DFT results

monoclinic Hf2SnZrSi2O12 (space group C2)
functional: MACE-MPA-0 (machine-learned potential)
remark: doubtful: the cell and its end members may not have kept one structure
formation energy referenced to the P2 phases of SnHfSiO6 and ZrHfSiO6: -1.291 meV per atom